DFT results

According to vdW-DF-cx, monoclinic Zn7HgS7Te (space group Pm, No. 6) (remark: doubtful: it includes the strain energy of another functional's geometry) has an energy of formation of -0.69 eV per atom. According to LDA, a neutral Cd monovacancy (site 1 of 4) in rhombohedral Zn3Cd4S6Se (space group R3m, No. 160) (42 atoms per supercell, pure elements as reference) (remark: doubtful: it includes the strain energy of another functional's geometry) has a defect formation energy of 3.99 eV. At the SCAN0 level, a substitutional Se impurity at the Po site in rhombohedral Rb3PoH (space group R-3m, No. 166) (site fraction 1/7) shows a theoretical widest gap near the Fermi level of 3.819 eV and a theoretical gap between filled and empty levels of 3.819 eV. At the optPBE-vdW level, a substitutional Al impurity at the Co site in cubic ZnCo2Zr (space group Fm-3m, No. 225) (site fraction 1/16) shows a substitution energy of 0.68 eV. At the mBJ level, monoclinic AgCuLi10O8 (space group C2/m, No. 12) (remark: doubtful) shows a hole mass (harmonic mean over directions) of 6.223 m_e. According to LDA, monoclinic Co2WMnTi8 (space group C2/m, No. 12) has an energy of formation of -0.20 eV per atom. At the HSE06 level, a neutral W-on-Ta antisite (next to 8 Ta) in Ta7W5 (space group Cmmm) (24-atom cell, W-rich) (remark: doubtful: it includes the strain energy of another functional's geometry) shows a defect formation energy of -0.30 eV. According to PBEsol, a substitutional Ga impurity at the B site in monoclinic Pt7Ba3B2 (space group C2/m, No. 12) (site fraction 1/6) has a substitution energy of 0.37 eV. At the LDA level, Cu3Au-type Ir3Ti shows a density of states within about 0.2 eV of the Fermi level of 0.687 states/eV per atom and a mean Fermi velocity of 4.848 10⁵ m/s. According to r²SCAN, a substitutional N impurity at the O site (5-fold site) in hexagonal NaLiCO3 (sodium lithium carbonate) (space group P-62m, No. 189) (site fraction 1/18) has a theoretical gap between filled and empty levels of 2.137 eV. At the Stillinger-Weber (force field) level, monoclinic Hg3SSe2 (space group Cc, No. 9) shows an elastic Debye temperature of 176.9 K. At the HSE06 level, tetragonal PtNb2(101) surface (space group I4/mcm, No. 140) (10.0 Å thick layer) shows a density of states within about 0.2 eV of the Fermi level of 0.745 states/eV per atom. At the HISS level, rhombohedral Al3RhS6(11-20) surface (space group R-3, No. 148) (6.0 Å thick layer) shows an electron affinity of 5.28 eV. According to r²SCAN, rhombohedral ZrCrCN (space group R3m, No. 160) (remark: not the ground state; doubtful: it includes the strain energy of another functional's geometry) has an energy of formation of -0.91 eV per atom. According to r2SCAN+D3(BJ)-ATM+SOC, rhombohedral Al7Ag2Ca3 (space group R-3m, No. 166) has a density of states within about 0.4 eV of the Fermi level of 0.360 states/eV per atom. At the LDA level, trigonal Y3AsS2(11-20) surface (space group P-3m1, No. 164) (5.9 Å thick layer) shows a work function of 3.32 eV. According to MS0, orthorhombic CdMg2S2Se(010) surface (space group Cmc2_1, No. 36) (10.7 Å thick layer) has an electron affinity of 3.34 eV. At the vdW-DF2 level, a neutral Mg monovacancy in tetragonal CuSc2Mg2 (space group I4/mmm, No. 139) (25-atom supercell) (remark: doubtful: the average over energy may be far from the value at the Fermi level itself, and can even change the other way) shows a density of states within about 0.4 eV of the Fermi level of 0.991 states/eV per atom. At the SevenNet-l3i5 (machine-learned potential) level, Ca substituting for Mg (next to 1 Mg, 9 Ni, 3 Rh and 3 Y) in Mg3YRhNi7 (space group Cm) (1 in 9) shows a substitution energy of 0.17 eV. According to AM05, Cu3Au-type Pt3Cr(111) surface (8.9 Å thick layer) has a net moment of 0.67 μB per atom. According to WC, Heusler SnPd2Y has a theoretical band gap of 0.00 eV. In the lab, it shows a band gap of 0 eV (D0_3 (BiF3 type), a metal, no gap). At the HISS level, tetragonal Al4Cu5(110) surface (space group I4/mmm, No. 139) (16.7 Å thick layer) (remark: doubtful: it includes the strain energy of another functional's geometry) shows a surface energy of 1.49 J/m². According to LDA, a neutral Ge-on-Bi antisite (5-fold site) in tetragonal Ba2GeBi5 (space group I4mm, No. 107) (32 atoms per supercell, pure elements as reference) (remark: doubtful: it includes the strain energy of another functional's geometry) has a defect formation energy of 0.71 eV. According to PBEsol, monoclinic Ni4TiZrHfAs3P (space group Pm, No. 6) (remark: doubtful: the average over energy may be far from the value at the Fermi level itself, and can even change the other way) has a density of states within about 0.4 eV of the Fermi level of 0.410 states/eV per atom. According to r²SCAN, InAl3GaP3As2 (space group Cm) has a volume of 22.3 Å³ per atom. According to r²SCAN, orthorhombic Na2RbAsO4 (space group I222, No. 23) has a mean electron mass of 0.44 electron masses. At the PBEsol level, orthorhombic NiMnGe(010) surface (space group Pnma, No. 62) (3.6 Å thick layer) (remark: doubtful: this method may have relaxed the cell to another structure than the given one) shows a work function of 4.68 eV. According to HSE06, a neutral O vacancy (site 1 of 3) in KGaCr2O8 (space group C2/m) (36-atom cell, from the pure elements) (remark: doubtful: it includes the strain energy of another functional's geometry) has a defect formation energy of 2.56 eV. According to r2SCAN+rVV10, a neutral F vacancy (next to 1 Cd) in CsK2CdF5 (space group Immm) (36-atom cell) has a net spin moment of the cell of 1 μB and a largest spin moment on one atom of 0.119 μB. According to MVS, tetragonal AlScAs2S8 (space group P-4, No. 81) (remark: doubtful) has a hole mass (harmonic mean over directions) of 5.660 m_e. According to HSE06, tetragonal Pd8Cr(100) surface (space group I4/mmm, No. 139) (8.2 Å thick layer) (remark: not the ground state) has a density of states within about 0.2 eV of the Fermi level of 0.512 states/eV per atom, a spin polarisation near the Fermi level of 48.23 % and a largest spin moment on one atom of 3.560 μB. At the HSE12 level, orthorhombic Cu2MgSiS2Te2 (space group Fmm2, No. 42) shows a volume of 22.9 Å³ per atom.